Simulation summary

| Formula | Symmetry | Case | Functional | Remark | Result | lab value |
|---|---|---|---|---|---|---|
| Zn2BaO3 | No. 71 | in the SrZn2O3 lattice | vdW-DF-cx | - | calculated minimum vertical band gap 2.141 eV | - |
| Th4N2Bi2SO | No. 21 | - | HSE | - | calculated minimum vertical band gap 0.668 eV; median of the optical transition energies 3.437 eV | - |
| SiGeS4 | No. 82 | biaxially strained by -3% in the (100) plane, cell otherwise fixed | HSE | - | calculated minimum vertical band gap 3.907 eV; strain-induced change in total energy 11.02 meV per atom; mean in-plane stress (negative in compression) -2.525 GPa | - |
| Ruddlesden–Popper Ti2Sr3O7 | - | biaxially strained by -4.5% in the (110) plane, cell otherwise fixed | HSE | - | calculated minimum vertical band gap 3.713 eV | - |
| LiH3N3C3Se3Cl | No. 160 | under 2 GPa | B3LYP | - | calculated minimum vertical band gap 2.581 eV | - |
| MgPbPF | No. 129 | - | DD-PBE0 | - | calculated minimum vertical band gap 1.172 eV | - |
| CF4 phase II | - | biaxially strained by +1.5% in the (001) plane, cell otherwise fixed | HSE06+D3 | - | calculated minimum vertical band gap 11.79 eV; strain-induced change in total energy -0.346 meV per atom; mean in-plane stress (negative in compression) 0.186 GPa | - |
| RhAuO2 | No. 166 | - | GGA-PBEsol | doubtful: two programs disagree under PBEsol | calculated minimum vertical band gap 0.990 eV | - |
| Bi2SrBaO6 | No. 8 | - | r²SCAN | - | calculated minimum vertical band gap 1.253 eV | - |
| ZnCdAl4O8 | F-43m | at 8 GPa | N12-SX | - | calculated minimum vertical band gap 5.511 eV | - |
| Zn6MgS6Se | No. 160 | (0001) in-plane biaxial strain of +2% | HSE | - | calculated minimum vertical band gap 2.770 eV | - |
| NaGeBiTe3 | No. 156 | uniaxially strained by +1% along [0001] | optB88-vdW | - | calculated minimum vertical band gap 1.145 eV | - |
| C9H7P3 | No. 2 | (001) in-plane biaxial strain of +1% | r2SCAN+D3(BJ) | - | calculated minimum vertical band gap 1.329 eV | - |
| Al3YN4 | No. 160 | - | DD-r2SCANH | - | calculated minimum vertical band gap 4.402 eV | - |
| Ag3P11 | No. 8 | (001) in-plane biaxial strain of -1.5% | r²SCAN | - | calculated minimum vertical band gap 1.409 eV | - |
| BiAg2SbO4 | No. 5 | in the K2BiSbO4 lattice | HSE | - | calculated minimum vertical band gap 2.248 eV | - |
| ZnCd5Se5Te | No. 25 | - | GGA-PBEsol | - | calculated minimum vertical band gap 0.371 eV | - |
| C4H4N6S5 | No. 14 | - | HISS+SOC | - | calculated minimum vertical band gap 2.201 eV; harmonic average of the effective mass of holes over crystal directions 2.389 m0 | - |
| Cu2In2Se2TeS | P1 | - | r2SCAN0 | - | calculated minimum vertical band gap 1.703 eV | - |
| Ga4SbAs3 | No. 8 | under uniaxial strain of +3% in the [001] direction, other dimensions fixed | HSE | - | calculated minimum vertical band gap 0.272 eV; strain-induced change in total energy 8.703 meV per atom; uniaxial stress (tension positive) 3.821 GPa | GaAs0.75Sb0.25 (alloy, F-43m): band gap 1.08 eV (film, 300 K, photoemission) |
| B1 LaN | - | - | HSE | - | calculated minimum vertical band gap 0.726 eV; G_Hill 76.93 GPa; polycrystalline Young's modulus (Hill) 194.0 GPa; elastic stiffness coefficient c11 230.4 GPa; elastic stiffness coefficient c12 87.85 GPa; elastic stiffness coefficient c44 80.95 GPa | - |
| Pt2ZrS6 | No. 12 | - | HSE | - | calculated minimum vertical band gap 1.917 eV | - |
| tetragonal ZrSrO3 | - | - | PBE0 | - | calculated minimum vertical band gap 6.103 eV | - |
| CdUBa2O6 | No. 225 | - | SCAN+rVV10 | - | calculated minimum vertical band gap 2.180 eV | - |